Relaxed structures from a DFT study of iPrOH adsorbed on GaN(0001), with OH on three in four of the top Ga atoms and H2O on the rest

They can include metastable forms and reference structures, such as a clean host or a free molecule. Learned potentials proposed many of the starting structures, and made any amorphous part.

A slab (C3Ga48H32N48O13), relaxed in r2SCAN+rVV10 with the first 57 atoms held:
144
Lattice="11.0056 0 0 -5.5028 9.5311 0 0 0 33" pbc="T T F"
H 1.828 0.011 5
H -0.904 1.588 5.001
H 1.827 3.166 5.001
H 7.331 3.188 5
H 4.599 4.765 5.001
H 7.33 6.343 5
H 1.828 6.365 5.001
H -0.904 7.942 5.001
H 1.827 9.52 5.001
N 7.339 0.003 6.021
N 4.586 1.588 5.954
N 10.085 1.588 6.021
N 1.836 3.18 6.021
N 7.339 3.174 6.02
N -0.917 4.766 5.954
N 4.582 4.765 6.021
N -3.667 6.357 6.02
N 1.836 6.351 6.021
N -0.921 7.942 6.021
N 4.586 7.942 5.954
N -3.667 9.528 6.02
Ga 3.708 0.068 6.604
Ga 0.917 1.588 6.64
Ga 6.341 1.589 6.604
Ga 3.708 3.109 6.604
Ga -1.795 3.245 6.604
Ga 0.839 4.766 6.604
Ga 6.42 4.765 6.64
Ga -1.795 6.286 6.604
Ga 3.708 6.422 6.604
Ga 0.917 7.942 6.64
Ga 6.342 7.943 6.604
Ga 3.708 9.463 6.603
N 3.668 0 8.56
N 9.171 0 8.56
N 0.917 1.589 8.56
N 6.42 1.589 8.56
N -1.834 3.177 8.56
N 3.668 3.177 8.56
N 0.917 4.766 8.56
N 6.42 4.766 8.56
N -1.834 6.354 8.56
N 3.668 6.354 8.56
N -4.586 7.943 8.56
N 0.917 7.943 8.56
Ga 1.834 0 9.198
Ga 7.337 0 9.198
Ga -0.917 1.589 9.198
Ga 4.586 1.589 9.198
Ga 1.834 3.177 9.198
Ga 7.337 3.177 9.198
Ga -0.917 4.766 9.198
Ga 4.586 4.766 9.198
Ga -3.668 6.354 9.198
Ga 1.834 6.354 9.198
Ga -0.917 7.943 9.198
Ga 4.586 7.943 9.198
N -0.911 1.601 11.131
N 1.833 3.174 11.142
N 7.334 3.164 11.141
N -0.916 4.769 11.139
N 4.584 4.771 11.138
N 7.336 6.341 11.129
N 1.826 6.36 11.146
N 4.589 7.952 11.133
N -3.662 9.527 11.137
N 4.588 1.589 11.155
N -0.913 7.944 11.152
N 1.825 9.526 11.15
Ga 3.67 0 11.807
Ga 9.173 0.018 11.764
Ga 0.918 1.577 11.783
Ga 6.419 1.582 11.821
Ga -1.835 3.186 11.791
Ga 3.669 3.18 11.779
Ga 0.913 4.765 11.788
Ga 6.424 4.753 11.779
Ga -1.84 6.351 11.79
Ga 3.664 6.368 11.766
Ga -4.576 7.933 11.77
Ga 0.914 7.942 11.828
N 9.193 0.032 13.691
N 0.93 1.57 13.718
N -1.838 3.192 13.726
N 3.665 3.202 13.736
N 6.414 4.737 13.707
N 0.918 4.758 13.738
N -1.856 6.344 13.723
N 3.673 6.388 13.709
N -4.573 7.921 13.704
N 3.668 0.005 13.76
N 6.416 1.571 13.788
N 0.915 7.934 13.795
Ga 1.825 3.166 14.304
Ga 4.595 4.789 14.287
Ga 4.604 7.976 14.265
Ga -0.905 1.616 14.368
Ga 4.574 1.601 14.397
Ga 7.348 3.169 14.402
Ga -0.926 4.769 14.386
Ga 1.848 6.339 14.398
Ga 7.321 6.333 14.377
Ga -0.947 7.926 14.386
Ga -3.673 9.512 14.388
Ga 1.879 9.524 14.404
O -0.638 1.848 16.17
O 4.295 1.897 16.196
O 1.945 2.877 16.222
O 7.523 3.311 16.225
O -0.798 5.057 16.2
O 4.617 5.092 16.196
O 2.202 6.101 16.191
O 6.97 6.217 16.195
O -1.197 7.838 16.213
O 4.655 8.238 16.184
O -3.947 9.374 16.209
O 2.378 9.498 16.171
H 2.846 2.397 16.392
H 3.749 5.554 16.421
H 5.445 5.659 16.373
H 5.511 8.742 16.387
H 3.824 8.779 16.398
H 1.18 2.32 16.501
H 7.404 5.406 16.512
H -1.173 6.894 16.466
H 9.513 1.901 16.619
H 1.457 5.672 16.632
H -3.314 8.73 16.563
H 6.754 2.95 16.681
H -1.075 4.273 16.689
H 4.676 1.255 16.829
H 1.629 9.462 16.802
H -0.411 8.773 17.197
O 0.089 9.512 17.664
H 0.199 7.051 18.747
H 1.821 7.753 18.688
C 0.257 9.192 19.054
H 7.62 0.732 19.173
C 0.854 7.803 19.194
H 6.191 1.724 19.506
H -0.731 9.217 19.534
C 6.638 0.74 19.652
H 0.995 7.548 20.246
H 6.774 0.578 20.721

A slab (C3Ga48H32N48O13), relaxed in r2SCAN+rVV10 with the first 57 atoms held:
144
Lattice="11.0056 0 0 -5.5028 9.5311 0 0 0 33" pbc="T T F"
H 1.828 0.011 5
H -0.904 1.588 5.001
H 1.827 3.166 5.001
H 7.331 3.188 5
H 4.599 4.765 5.001
H 7.33 6.343 5
H 1.828 6.365 5.001
H -0.904 7.942 5.001
H 1.827 9.52 5.001
N 7.339 0.003 6.021
N 4.586 1.588 5.954
N 10.085 1.588 6.021
N 1.836 3.18 6.021
N 7.339 3.174 6.02
N -0.917 4.766 5.954
N 4.582 4.765 6.021
N -3.667 6.357 6.02
N 1.836 6.351 6.021
N -0.921 7.942 6.021
N 4.586 7.942 5.954
N -3.667 9.528 6.02
Ga 3.708 0.068 6.604
Ga 0.917 1.588 6.64
Ga 6.341 1.589 6.604
Ga 3.708 3.109 6.604
Ga -1.795 3.245 6.604
Ga 0.839 4.766 6.604
Ga 6.42 4.765 6.64
Ga -1.795 6.286 6.604
Ga 3.708 6.422 6.604
Ga 0.917 7.942 6.64
Ga 6.342 7.943 6.604
Ga 3.708 9.463 6.603
N 3.668 0 8.56
N 9.171 0 8.56
N 0.917 1.589 8.56
N 6.42 1.589 8.56
N -1.834 3.177 8.56
N 3.668 3.177 8.56
N 0.917 4.766 8.56
N 6.42 4.766 8.56
N -1.834 6.354 8.56
N 3.668 6.354 8.56
N -4.586 7.943 8.56
N 0.917 7.943 8.56
Ga 1.834 0 9.198
Ga 7.337 0 9.198
Ga -0.917 1.589 9.198
Ga 4.586 1.589 9.198
Ga 1.834 3.177 9.198
Ga 7.337 3.177 9.198
Ga -0.917 4.766 9.198
Ga 4.586 4.766 9.198
Ga -3.668 6.354 9.198
Ga 1.834 6.354 9.198
Ga -0.917 7.943 9.198
Ga 4.586 7.943 9.198
N -0.911 1.601 11.132
N 1.832 3.174 11.141
N 7.334 3.164 11.141
N -0.917 4.769 11.139
N 4.585 4.772 11.137
N 7.337 6.342 11.13
N 1.826 6.361 11.146
N 4.589 7.953 11.134
N -3.662 9.527 11.137
N 1.825 9.526 11.15
N 4.588 1.589 11.155
N -0.912 7.944 11.152
Ga 3.67 -0.001 11.807
Ga 9.172 0.018 11.767
Ga 0.918 1.577 11.783
Ga 6.42 1.582 11.82
Ga -1.836 3.186 11.791
Ga 3.668 3.182 11.776
Ga 0.913 4.766 11.787
Ga 6.425 4.754 11.779
Ga -1.839 6.352 11.791
Ga 3.664 6.369 11.765
Ga -4.576 7.933 11.77
Ga 0.915 7.943 11.829
N 9.19 0.033 13.694
N 0.93 1.57 13.718
N -1.839 3.192 13.726
N 3.663 3.206 13.73
N 6.415 4.738 13.707
N 0.917 4.758 13.736
N -1.856 6.345 13.725
N 3.674 6.388 13.709
N -4.573 7.922 13.704
N 3.669 0.003 13.76
N 6.417 1.57 13.787
N 0.917 7.935 13.796
Ga 1.825 3.167 14.302
Ga 4.595 4.79 14.286
Ga 4.604 7.976 14.265
Ga -0.905 1.616 14.369
Ga 4.573 1.605 14.387
Ga 7.347 3.169 14.403
Ga -0.926 4.769 14.385
Ga 1.849 6.338 14.397
Ga 7.321 6.334 14.378
Ga -0.944 7.926 14.391
Ga -3.672 9.513 14.388
Ga 1.876 9.524 14.411
O -0.633 1.846 16.17
O 4.302 1.901 16.184
O 1.95 2.873 16.22
O 7.516 3.308 16.226
O -0.796 5.048 16.198
O 4.617 5.091 16.196
O 2.205 6.094 16.188
O 6.974 6.222 16.197
O -1.168 7.827 16.22
O 4.655 8.234 16.185
O -3.938 9.377 16.211
O 2.383 9.493 16.178
H 2.851 2.392 16.384
H 3.746 5.553 16.419
H 5.441 5.659 16.375
H 5.507 8.74 16.391
H 3.82 8.773 16.4
H 1.185 2.315 16.497
H 7.409 5.411 16.514
H -1.144 6.881 16.469
H 9.521 1.885 16.625
H 1.458 5.67 16.631
H -3.31 8.726 16.562
H 6.738 2.956 16.677
H -1.07 4.262 16.685
H 4.7 1.231 16.783
H 1.662 9.459 16.836
H -0.411 8.777 17.225
O 5.566 0.016 17.665
H 3.205 0.706 18.748
H -2.091 8.486 18.888
C 5.248 0.087 19.064
H 5.231 2.238 19.064
C -1.749 9.45 19.271
H 6.828 1.525 19.352
C 5.762 1.422 19.561
H 0.28 8.807 19.577
H -1.997 9.502 20.333
H 5.61 1.519 20.637

A slab (C3Ga48H32N48O13), relaxed in r2SCAN+rVV10 with the first 57 atoms held:
144
Lattice="11.0056 0 0 -5.5028 9.5311 0 0 0 33" pbc="T T F"
H 1.828 0.011 5
H -0.904 1.588 5.001
H 1.827 3.166 5.001
H 7.331 3.188 5
H 4.599 4.765 5.001
H 7.33 6.343 5
H 1.828 6.365 5.001
H -0.904 7.942 5.001
H 1.827 9.52 5.001
N 7.339 0.003 6.021
N 4.586 1.588 5.954
N 10.085 1.588 6.021
N 1.836 3.18 6.021
N 7.339 3.174 6.02
N -0.917 4.766 5.954
N 4.582 4.765 6.021
N -3.667 6.357 6.02
N 1.836 6.351 6.021
N -0.921 7.942 6.021
N 4.586 7.942 5.954
N -3.667 9.528 6.02
Ga 3.708 0.068 6.604
Ga 0.917 1.588 6.64
Ga 6.341 1.589 6.604
Ga 3.708 3.109 6.604
Ga -1.795 3.245 6.604
Ga 0.839 4.766 6.604
Ga 6.42 4.765 6.64
Ga -1.795 6.286 6.604
Ga 3.708 6.422 6.604
Ga 0.917 7.942 6.64
Ga 6.342 7.943 6.604
Ga 3.708 9.463 6.603
N 3.668 0 8.56
N 9.171 0 8.56
N 0.917 1.589 8.56
N 6.42 1.589 8.56
N -1.834 3.177 8.56
N 3.668 3.177 8.56
N 0.917 4.766 8.56
N 6.42 4.766 8.56
N -1.834 6.354 8.56
N 3.668 6.354 8.56
N -4.586 7.943 8.56
N 0.917 7.943 8.56
Ga 1.834 0 9.198
Ga 7.337 0 9.198
Ga -0.917 1.589 9.198
Ga 4.586 1.589 9.198
Ga 1.834 3.177 9.198
Ga 7.337 3.177 9.198
Ga -0.917 4.766 9.198
Ga 4.586 4.766 9.198
Ga -3.668 6.354 9.198
Ga 1.834 6.354 9.198
Ga -0.917 7.943 9.198
Ga 4.586 7.943 9.198
N -0.911 1.601 11.131
N 1.833 3.174 11.142
N 7.335 3.164 11.141
N -0.916 4.769 11.139
N 4.584 4.771 11.138
N 7.336 6.342 11.129
N 1.826 6.36 11.146
N 4.589 7.952 11.134
N -3.662 9.527 11.137
N 4.588 1.59 11.155
N -0.912 7.944 11.152
N 1.825 9.526 11.15
Ga 3.67 0.001 11.806
Ga 9.172 0.018 11.766
Ga 0.919 1.577 11.783
Ga 6.419 1.582 11.822
Ga -1.835 3.186 11.791
Ga 3.669 3.181 11.779
Ga 0.913 4.765 11.789
Ga 6.424 4.754 11.779
Ga -1.84 6.351 11.788
Ga 3.664 6.368 11.766
Ga -4.576 7.933 11.77
Ga 0.915 7.943 11.827
N 9.191 0.032 13.693
N 0.931 1.57 13.718
N -1.837 3.192 13.726
N 3.665 3.202 13.736
N 6.415 4.738 13.708
N 0.918 4.758 13.739
N -1.857 6.343 13.721
N 3.673 6.388 13.71
N -4.573 7.922 13.704
N 3.668 0.006 13.758
N 6.417 1.57 13.79
N 0.917 7.935 13.794
Ga 1.826 3.166 14.304
Ga 4.595 4.789 14.288
Ga 4.605 7.976 14.266
Ga -0.904 1.616 14.369
Ga 4.574 1.601 14.397
Ga 7.349 3.17 14.402
Ga -0.926 4.77 14.386
Ga 1.849 6.339 14.399
Ga 7.322 6.334 14.379
Ga -0.946 7.926 14.377
Ga -3.672 9.513 14.389
Ga 1.879 9.524 14.41
O -0.628 1.846 16.169
O 4.297 1.893 16.196
O 1.945 2.876 16.222
O 7.529 3.313 16.224
O -0.797 5.059 16.2
O 4.613 5.093 16.197
O 2.201 6.104 16.191
O 6.975 6.219 16.197
O -1.19 7.84 16.204
O 4.655 8.234 16.186
O -3.941 9.374 16.21
O 2.383 9.492 16.177
H 2.843 2.393 16.392
H 3.744 5.555 16.42
H 5.437 5.661 16.377
H 5.509 8.738 16.391
H 3.821 8.774 16.398
H 1.176 2.322 16.499
H 7.406 5.404 16.511
H -1.158 6.897 16.462
H 9.528 1.893 16.627
H 1.454 5.678 16.634
H -3.308 8.729 16.561
H 6.759 2.959 16.684
H -1.093 4.283 16.69
H 4.678 1.245 16.824
H 1.652 9.449 16.827
H -0.393 8.788 17.157
O 0.089 9.508 17.674
H 0.111 7.038 18.799
H 1.687 7.829 18.942
H -2.019 8.419 18.975
C -0.003 9.173 19.069
H 3.588 0.627 19.291
C 0.662 7.829 19.316
C -1.457 9.191 19.507
H 6.053 0.428 19.591
H 0.676 7.592 20.381
H -1.543 8.998 20.578

A slab (C3Ga48H32N48O13), relaxed in r2SCAN+rVV10 with the first 57 atoms held:
144
Lattice="11.0056 0 0 -5.5028 9.5311 0 0 0 33" pbc="T T F"
H 1.828 0.011 5
H -0.904 1.588 5.001
H 1.827 3.166 5.001
H 7.331 3.188 5
H 4.599 4.765 5.001
H 7.33 6.343 5
H 1.828 6.365 5.001
H -0.904 7.942 5.001
H 1.827 9.52 5.001
N 7.339 0.003 6.021
N 4.586 1.588 5.954
N 10.085 1.588 6.021
N 1.836 3.18 6.021
N 7.339 3.174 6.02
N -0.917 4.766 5.954
N 4.582 4.765 6.021
N -3.667 6.357 6.02
N 1.836 6.351 6.021
N -0.921 7.942 6.021
N 4.586 7.942 5.954
N -3.667 9.528 6.02
Ga 3.708 0.068 6.604
Ga 0.917 1.588 6.64
Ga 6.341 1.589 6.604
Ga 3.708 3.109 6.604
Ga -1.795 3.245 6.604
Ga 0.839 4.766 6.604
Ga 6.42 4.765 6.64
Ga -1.795 6.286 6.604
Ga 3.708 6.422 6.604
Ga 0.917 7.942 6.64
Ga 6.342 7.943 6.604
Ga 3.708 9.463 6.603
N 3.668 0 8.56
N 9.171 0 8.56
N 0.917 1.589 8.56
N 6.42 1.589 8.56
N -1.834 3.177 8.56
N 3.668 3.177 8.56
N 0.917 4.766 8.56
N 6.42 4.766 8.56
N -1.834 6.354 8.56
N 3.668 6.354 8.56
N -4.586 7.943 8.56
N 0.917 7.943 8.56
Ga 1.834 0 9.198
Ga 7.337 0 9.198
Ga -0.917 1.589 9.198
Ga 4.586 1.589 9.198
Ga 1.834 3.177 9.198
Ga 7.337 3.177 9.198
Ga -0.917 4.766 9.198
Ga 4.586 4.766 9.198
Ga -3.668 6.354 9.198
Ga 1.834 6.354 9.198
Ga -0.917 7.943 9.198
Ga 4.586 7.943 9.198
N 7.332 0.001 11.141
N -0.914 1.603 11.131
N 4.586 1.588 11.148
N 1.837 3.17 11.141
N -0.914 4.771 11.136
N 7.34 6.338 11.144
N 1.831 6.351 11.141
N -0.91 7.949 11.135
N 4.583 7.95 11.14
N -3.671 9.523 11.133
N 7.325 3.174 11.152
N 4.593 4.771 11.151
Ga 9.17 0.021 11.771
Ga 0.916 1.576 11.779
Ga 6.415 1.581 11.816
Ga -1.84 3.19 11.785
Ga 3.675 3.178 11.783
Ga 0.914 4.758 11.784
Ga 6.424 4.76 11.823
Ga -1.824 6.362 11.785
Ga 3.665 6.362 11.78
Ga 0.919 7.942 11.796
Ga 6.424 7.929 11.773
Ga -1.839 9.529 11.79
N 9.183 0.043 13.706
N 0.924 1.567 13.713
N -1.844 3.205 13.714
N 3.676 3.192 13.735
N 0.92 4.741 13.737
N -1.813 6.372 13.716
N 3.666 6.38 13.734
N 0.927 7.933 13.73
N 6.418 7.913 13.71
N -1.855 9.526 13.725
N 6.404 1.563 13.776
N 6.42 4.756 13.797
Ga 1.837 3.152 14.299
Ga 4.589 7.977 14.273
Ga -0.908 1.632 14.363
Ga 4.56 1.578 14.383
Ga 7.349 3.147 14.419
Ga -0.925 4.778 14.369
Ga 4.579 4.785 14.353
Ga 1.825 6.348 14.372
Ga -3.637 6.36 14.377
Ga -0.911 7.959 14.383
Ga -3.681 9.508 14.377
Ga 1.856 9.509 14.39
O 4.247 1.64 16.209
O -0.686 1.881 16.17
O 1.936 2.828 16.221
O 7.561 3.021 16.231
O 4.235 4.849 16.213
O -0.912 5.075 16.198
O 1.988 6.139 16.198
O -3.431 6.484 16.212
O 4.628 8.239 16.191
O -0.79 8.271 16.191
O 2.211 9.337 16.194
O -3.99 9.389 16.198
H 2.805 2.304 16.387
H 3.357 5.332 16.371
H -2.626 5.969 16.422
H 3.768 8.714 16.419
H 5.446 8.802 16.389
H 1.155 2.29 16.489
H 1.189 5.713 16.542
H -3.484 8.631 16.531
H 4.288 0.73 16.551
H 9.447 2.077 16.55
H 6.943 2.383 16.608
H 1.513 8.816 16.614
H -0.951 4.229 16.664
H -0.827 7.453 16.7
H 4.936 5.147 16.968
H 6.511 6.048 17.316
O 5.808 5.65 17.911
H 5.04 3.138 18.328
H 7.255 4.223 18.256
C 6.445 4.709 18.809
C 5.41 3.677 19.202
H 4.565 4.161 19.697
H -3.292 6.235 19.658
H 5.844 2.954 19.894
C 7.005 5.475 19.992
H 6.2 5.97 20.538
H 7.526 4.799 20.672
